First-principles data

titanium arsenide (P6_3/mmc, no. 194) by rev-vdW-DF2 -> density 5.94 g/cm³, energy above competing phases -119 meV/atom, states at Fermi level 0.45 per eV per atom
K2SnCl2F4 (I4/mmm) by r²SCAN -> density 2.73 g/cm³, energy above competing phases -8 meV/atom, cohesive energy 3.81 eV/atom
AgYS2 (R-3m, no. 166) by r²SCAN -> density 5.05 g/cm³, energy above competing phases 35 meV/atom, cohesive energy 4.76 eV/atom
RbAgCd4As2 (R-3m) by GGA-PBE -> density 5.82 g/cm³, energy above competing phases 32 meV/atom, cohesive energy 1.72 eV/atom, states at Fermi level 0.12 per eV per atom
BaSr2Sb2 (P-3m1, no. 164) by r²SCAN+rVV10 -> density 4.39 g/cm³, energy above competing phases 7 meV/atom, cohesive energy 3.60 eV/atom
TeCl (C2/m, no. 12) by r²SCAN+rVV10 -> density 4.61 g/cm³, energy above competing phases 28 meV/atom, cohesive energy 2.40 eV/atom
La4Pd12Sb (Im-3m, no. 229) by r²SCAN -> density 9.86 g/cm³, energy above competing phases -1 meV/atom, cohesive energy 4.83 eV/atom, states at Fermi level 0.23 per eV per atom
Rb2Hg2PdCl8 (C2/m, no. 12) by r²SCAN+rVV10 -> density 4.58 g/cm³, energy above competing phases -15 meV/atom, cohesive energy 2.71 eV/atom
LaAl3 (Pm-3m) by r²SCAN -> density 4.17 g/cm³, energy above competing phases 188 meV/atom, cohesive energy 3.97 eV/atom, states at Fermi level 0.37 per eV per atom; vs expt.: LaAl3 (P63/mmc): density = 4.12 g/cm³ (X-ray density)
potassium selenocyanate (Pbcm, no. 57) by r²SCAN+rVV10 -> density 2.75 g/cm³, energy above competing phases 148 meV/atom, cohesive energy 4.45 eV/atom; vs expt.: KSeCN (P21/c): density = 2.347 g/cm³
Li18Cu5Cl15 (Amm2) by optB86b-vdW -> density 2.65 g/cm³, energy above competing phases 39 meV/atom, states at Fermi level 0.07 per eV per atom
La2GeSe (P4/mmm, no. 123) by r²SCAN+rVV10 -> density 6.09 g/cm³, energy above competing phases -4 meV/atom, cohesive energy 5.50 eV/atom, states at Fermi level 0.23 per eV per atom
PbV2O6 (P-3) by r²SCAN+rVV10 -> density 5.90 g/cm³, cohesive energy 5.68 eV/atom; vs expt.: PbV2O6 (Pnma): density = 5.88 g/cm³
PdBr2 (Pnnm) by r²SCAN+rVV10 -> density 5.42 g/cm³, energy above competing phases 34 meV/atom, cohesive energy 2.84 eV/atom; vs expt.: PdBr2 (P21/c): cohesive energy = 2.47 eV per atom (heats of formation); PdBr2 (monoclinic, P21/c): density = 5.173 g/cm³ (289 K)
BiC2O3 (C2/m) by r²SCAN+rVV10 -> density 5.74 g/cm³, energy above competing phases 274 meV/atom, cohesive energy 5.32 eV/atom
SrBi (P6_3/mmc, no. 194) by r²SCAN -> density 6.23 g/cm³, energy above competing phases -12 meV/atom, cohesive energy 3.06 eV/atom, states at Fermi level 0.02 per eV per atom
BaPoO3 (R-3c, no. 167) by r²SCAN+rVV10 -> density 7.80 g/cm³, energy above competing phases -42 meV/atom, cohesive energy 4.67 eV/atom
BaPb2S3 (Cmcm, no. 63) by r²SCAN+rVV10 -> density 6.32 g/cm³, energy above competing phases 14 meV/atom, cohesive energy 4.19 eV/atom
RbTaB6O12 (R3, no. 146) by r²SCAN+rVV10 -> density 3.46 g/cm³, energy above competing phases 61 meV/atom, cohesive energy 6.73 eV/atom
Ba3GaS4Cl (I4/mcm) by r²SCAN+rVV10 -> density 4.47 g/cm³, energy above competing phases -28 meV/atom, cohesive energy 4.79 eV/atom
NaSi2BO6 (P4_3, no. 78) by GGA-PBEsol -> density 2.67 g/cm³
orthorhombic Y2TiO5 by r²SCAN -> density 4.74 g/cm³, energy above competing phases -20 meV/atom, cohesive energy 7.13 eV/atom
KNaAs2H4 (C2) by r²SCAN+rVV10 -> density 2.48 g/cm³, energy above competing phases 31 meV/atom, cohesive energy 2.44 eV/atom
Na2VO2N (Pna21) by r²SCAN+rVV10 -> density 2.82 g/cm³, energy above competing phases 14 meV/atom, cohesive energy 4.83 eV/atom
LiAu2 (Immm) by r²SCAN -> density 13.66 g/cm³, cohesive energy 3.21 eV/atom, states at Fermi level 0.25 per eV per atom
CsClO4 (Pnma) by r²SCAN -> density 3.32 g/cm³, energy above competing phases 16 meV/atom, cohesive energy 2.98 eV/atom; vs expt.: density = 3.327 g/cm³ (H0_2)
scandium phosphate (Cmcm, no. 63) by r²SCAN+D4 -> density 3.33 g/cm³; vs expt.: ScPO4 (tetragonal, I41/amd): density = 3.7 g/cm³
Ga3B5P6O24(PO4)2 (P-4, no. 81) by r²SCAN -> density 3.02 g/cm³, energy above competing phases 19 meV/atom, cohesive energy 5.68 eV/atom
Na2WSe4 (Pnma, no. 62) by r²SCAN+rVV10 -> density 4.49 g/cm³, energy above competing phases 53 meV/atom, cohesive energy 3.84 eV/atom
SrTl2In2 (I4/mmm) by GGA-PBEsol -> density 8.02 g/cm³, states at Fermi level 0.42 per eV per atom
Ca3MgHg4 (Im-3m, no. 229) by r²SCAN -> density 7.81 g/cm³, energy above competing phases 45 meV/atom, cohesive energy 1.71 eV/atom, states at Fermi level 0.52 per eV per atom
Cu2MgSiTe4 (I-42m, no. 121) by r²SCAN+rVV10 -> density 5.23 g/cm³, energy above competing phases 23 meV/atom, cohesive energy 3.43 eV/atom